DFT results

Calculations on monoclinic Na2CO3 (+0.75% (001) biaxial strain) with GGA-PBE yield a strain-induced change in total energy of 0.341 meV/atom and a mean biaxial stress (tension positive) of 0.807 GPa.
Calculations on InAg7O4 (P2/m) with SevenNet-l3i5 (machine-learned potential) yield a bulk elastic modulus of 38 GPa.
With rVV10, we obtain for WMoTe4 (C2/m) a theoretical direct band gap of 0.943 eV.
With PET-OMat-S (machine-learned potential), we obtain for In4P2AsSb (I-42m) an arithmetic mean of the Voigt and Reuss shear moduli of 24.74 GPa, a VRH-averaged elastic modulus E of 63.39 GPa, a highest Γ-point phonon frequency of the simulation cell of 293.3 cm-1, a relative energy vs. Pmm2 ordering of -0.617 meV/atom, a polycrystalline Poisson's ratio ν (Hill average) of 0.281 and a calculated Vickers hardness (empirical relation) of 3.735 GPa.
With GGA-PBEsol, we obtain for wurtzite BN (+2% (11-20) biaxial strain) a lowest Γ-point phonon frequency excluding acoustic modes (imaginary reported as negative) of 463.2 cm-1 and an ε∞ (isotropic average) of 4.691. Measurements on unstrained BN (phase not stated) find an electronic permittivity of 4.5 (optical dielectric constant).
With DFT-LDA, we obtain for Zr4GeBi7 (Pm) a mean density of states in a window of roughly ±0.4 eV centred on EF of 0.394 states/eV per atom.
With r²SCAN, we obtain for KCNTe (Pbcm) a direction-averaged hole mass mh (harmonic mean) of 1.796 m₀.
Calculations on Au5FBr4 (I4/mmm) with GGA-PBEsol yield a mean density of states in a window of roughly ±0.2 eV centred on EF of 0.349 states/eV per atom.
With GGA-PBE, we obtain for an ultrathin sheet of ScSnSbTe4 (remark: doubtful) an electron affinity (EA) of 3.88 eV.
With r²SCAN+rVV10, we obtain for InScSi2O7 (C2/m) (remark: doubtful: it includes the strain energy of another functional's geometry) an E_f of -3.05 eV per atom.
Calculations on a sheet of ZrPtS2Se2 (+4.5% uniaxial strain along a shortest lattice vector) with WC (remark: doubtful) yield an ionization energy of 5.92 eV.
Calculations on La-123 (Cu3LaBa2O7) with PET-OMat-S (machine-learned potential) yield a mean atomic volume of 14.2 Å³/atom.
With PET-OMat-S (machine-learned potential), we obtain for Zn2Mg2S2SeTe (P1) (-2% (001) biaxial strain) a strain-induced change in total energy of 5.007 meV/atom and a mean biaxial stress (tension positive) of -1.565 GPa.
With GGA-PBE, we obtain for an ultrathin sheet of B2PN (-0.8% uniaxial strain along the shortest lattice vector) an a-axis length of 2.811 Å, a unit-cell parameter b of 5.064 Å, a ⟨dNN⟩ of 1.560 Å, a vertical distance between the top and bottom atoms of 0.000 Å, a shortest N nearest-neighbour distance of 1.458 Å and a distance from N to its farthest first-shell neighbor of 1.546 Å.
Calculations on LaAu3 (P4/mmm) with PET-OMAD-S (machine-learned potential) yield a lowest Γ-point phonon frequency excluding acoustic modes (imaginary reported as negative) of -37.32 cm-1.
With HSE, we obtain for HfSSe (P3m1) (-3.6% (0001) biaxial strain) (remark: doubtful: the step to a band edge, which was taken from another method's bands, may not hold here) a theoretical direct band gap of 1.813 eV.
Calculations on Ca2BaF6 (P-3m1) (+0.8% (0001) biaxial strain) with GGA-PBEsol yield a mean atomic volume of 15.6 Å³/atom.
Calculations on InBSb2 (R3m) with r²SCAN+D4 yield a mean density of states in a window of roughly ±0.2 eV centred on EF of 0.154 states/eV per atom.
Calculations on In3Se2S (Cm) with SevenNet-0+D3(BJ) (machine-learned potential) yield a lowest Γ-point phonon frequency excluding acoustic modes (imaginary reported as negative) of 28.65 cm-1.
Calculations on a sheet of InSe (-0.75% biaxial strain in its plane) with GGA-PBE yield an electron effective mass m* of 0.18 m₀.
Calculations on ZnMnSb2O7 (C2) (under uniaxial strain of +1.6% in the [010] direction) with GGA-PBE yield an a-axis length of 6.361 Å, a unit-cell parameter b of 9.822 Å, a lattice parameter c of 5.334 Å, a crystal density of 4.764 g cm⁻³, a ⟨dNN⟩ of 1.961 Å and a shortest Sb nearest-neighbour distance of 1.919 Å.
Calculations on Ru2PS2Br (P2_1) with PET-MAD-S 1.6 (machine-learned potential) yield a lowest Γ-point phonon frequency excluding acoustic modes (imaginary reported as negative) of 145.5 cm-1.
Calculations on Co2RhTa (P4/mmm) with r²SCAN (remark: doubtful: it includes the strain energy of another functional's geometry) yield an E_f of -0.24 eV per atom.
With r²SCAN, we obtain for TiHfPb2O6 (P4mm) (remark: doubtful: it includes the strain energy of another functional's geometry) an E_f of -2.63 eV per atom.